1. Sc$_{3}$AsTe$_{3}$ (space group P2$_{1}$/m), $\mathrm{Va_{Sc}}^{0}$ (next to 1 As and 5 Te), supercell size: 28 atoms: HSE06 electronic DOS in a window of about ±0.4 eV centered on the Fermi energy 0.264 states/eV per atom